First-principles data

tetragonal Rb₄AuO₄ (I4/m) | r²SCAN | effective density of states for holes at T = 300 K: 3.9e+20 cm^-3 | E(VB) − E(VB−1) in the spin channel of the valence-band maximum: 0.00 eV | energy distance to the opposite-spin VBM: 0.16 eV
hexagonal ZrRhGa (P6₃/mmc) | r²SCAN | wavelength at the reflectance minimum: 470 nm | reflectance at the dip: 47 %
monoclinic Y₄GeSe₂S (P2/m) | r²SCAN | 450 nm reflectance: 26 % | 550 nm reflectance: 28 % | 633 nm reflectance: 25 % | 650 nm reflectance: 24 %
trigonal PaO₂F (P3m1) | r²SCAN | mean Bader basin volume V_Bader of Pa: 15.3 Å^3 | mean Bader basin volume V_Bader of O: 15.1 Å^3 | mean Bader basin volume V_Bader of F: 11.8 Å^3